Simulation summary

When the Cu_Ga defect in zinc-blende GaP in F-43m (charge 0, spin 1, about C3v symmetry, nucleus: P with 4 Ga at 2.36 to 2.38 Å, 5.92 Å from the atom with the most spin, mean of 6 alike) is calculated with r2SCAN on HSE06 geometries (remark: sensitive to the k-mesh; the isotropic part lacks core polarization), the A_iso(³¹P) is 15.5 MHz and the ³¹P anisotropic hyperfine coupling constant b (A∥ = a + 2b) is 7.50 MHz.